DFT results

With rev-vdW-DF2, we obtain for the CH3CH(CH2)CH3 adlayer on the Al-terminated Ni2Al3(10-11) surface (supercell area of 1.21 nm²) (remark: not checked against measurements; the surface itself rearranges; a forced packing, past saturation) an average formation energy per adsorbate at a coverage of 7.4 nm⁻², relative to gas-phase CH4 and H2 of 3.85 eV.